DFT results

Compound & Symmetry & Method & Remark & Bulk modulus [GPa] \\
\hline
Co7In & Fm-3m & DFT-r2SCAN & doubtful: two programs disagree under PBEsol & 173 \\
Co2Ag2Cu3 & I4mm & PET-OMat-S (machine-learned potential) & - & 131 \\
Pt2Ga2Sn & P-3m1 & DFT-HSE06 & - & 128 \\
MgCePd2P2 & P-3m1 & PET-OMat-S (machine-learned potential) & - & 94 \\
monoclinic SnHgNa$_2$SSe$_3$ & Cm & PET-OMAD-S (machine-learned potential) & - & 26 \\
MgCdBe2Se4 & P3m1 & DFT-HSE06 & - & 61 \\
monoclinic AlY$_4$LaO$_9$ & Cm & SevenNet-0 (machine-learned potential) & - & 108 \\
orthorhombic H$_5$NCl$_2$ & Imm2 & rev-vdW-DF2 & - & 15 \\
TaRhCoCu & F-43m & DFT-r2SCAN & - & 242 \\
monoclinic Al$_6$Ir$_3$Co$_3$Ta$_4$ & C2 & PET-OMat-S (machine-learned potential) & - & 185 \\
hexagonal Rh$_3$CaSi$_2$ & P6/mmm & PET-MAD-S 1.6 (machine-learned potential) & - & 156 \\
Y2Ge3Si2 & C2/m & DFT-PBEsol & - & 82 \\
tetragonal AuIr$_5$ & P4/mmm & optPBE-vdW & - & 275 \\
tetragonal MoCrNb$_2$ & P4/mmm & MACE-MPA-0 (machine-learned potential) & - & 243 \\
rhombohedral NbTiC & R3m & SevenNet-l3i5 (machine-learned potential) & - & 133 \\
monoclinic SnAlBa$_2$P & P2$_1$/m & SevenNet-0 (machine-learned potential) & - & 28 \\